Simulation summary

(110)-oriented niobium phosphide surface [#109], thickness t = 5.9 Å
functional: SevenNet-0 (machine-learned potential)
surface energy: 1.7 J/m²

(001)-oriented pseudobrookite-type magnesium dititanate surface, thickness t = 9.9 Å
functional: DFT-PBE
remark: doubtful: it includes the strain energy of another functional's geometry
surface energy: 1.0 J/m²

(100)-oriented Ga₂AlAsSb₂ surface [#44], thickness t = 4.3 Å
functional: WC
remark: doubtful: it includes the strain energy of another functional's geometry
surface energy: 0.5 J/m²

(001)-oriented B20 cobalt monosilicide surface [#198], thickness t = 8.9 Å
functional: RPBE
remark: doubtful: it includes the strain energy of another functional's geometry
surface energy: 1.7 J/m²

(111)-oriented beta-lead fluoride surface, thickness t = 13.8 Å
functional: DFT-PBE
surface energy: 0.2 J/m²

(0001)-oriented AuCu₃O₂ surface [#166], thickness t = 5.8 Å
functional: PET-OMat-S (machine-learned potential)
surface energy: 0.5 J/m²

LaCu2Sn2 [P4/nmm], (100) surface, 9.0 Å film
functional: DFT-r2SCAN
remark: doubtful: it includes the strain energy of another functional's geometry
surface energy: 1.0 J/m²

(101̄0)-oriented ScHf₅ surface [#189], thickness t = 14.3 Å
functional: DFT-PBEsol
surface energy: 2.2 J/m²

(010)-oriented sodium bismuth sulfide surface [#43], thickness t = 8.7 Å
functional: DFT-PBE
remark: doubtful: it includes the strain energy of another functional's geometry
surface energy: 0.2 J/m²

Ca3Au [Pnma], (100) surface, 7.8 Å film
functional: DFT (LDA)
remark: doubtful: it includes the strain energy of another functional's geometry
surface energy: 0.6 J/m²

CaGe2 [P63mc], (11-20) surface, 8.0 Å film
functional: PET-MAD-S 1.6 (machine-learned potential)
surface energy: 0.9 J/m²

alpha-cristobalite GeO2 [P41212], (001) surface, 9.1 Å film
functional: DFT-PBEsol
remark: doubtful: it includes the strain energy of another functional's geometry
surface energy: 1.5 J/m²

(100)-oriented In₃P₂As surface [#119], thickness t = 4.3 Å
functional: PBE+D3(BJ)
remark: doubtful: it includes the strain energy of another functional's geometry
surface energy: 0.6 J/m²

(110)-oriented Fe₅Co₂ surface [#12], thickness t = 3.8 Å
functional: MEAM (force field)
surface energy: 2.3 J/m²

hcp Cu [P63/mmc], (0001) surface, 12.3 Å film
functional: DFT-PBE
remark: doubtful: it includes the strain energy of another functional's geometry
surface energy: 1.3 J/m²
experimental value: Cu (phase not stated): mean surface energy = 1.72 J/m² (at the melting point)

(010)-oriented HfTiGe₂ surface [#38], thickness t = 7.6 Å
functional: PET-OMat-S (machine-learned potential)
surface energy: 1.5 J/m²